Simulation summary

Crystal  System  Method  Remark  Unrelaxed removal energy of neutral HfCl (all atoms fixed) [eV]
chlorinated monoclinic HfO2(-111), with 2.3 terminal Cl and 6.9 bridging Cl per nm²  recoil ejection of HfCl from the surface, kick along the outward normal to the group HfCl as a whole with ligands that it shared with its neighbours, which has 6 Hf-O, 1 Hf-Cl and 1 Cl-Hf bonds to the surface and whose Hf lies 2.88 Å below the highest atom, 1.31 nm² cell at 0 K  r2SCAN+rVV10 on r2SCAN geometries  not checked against measurements  21.29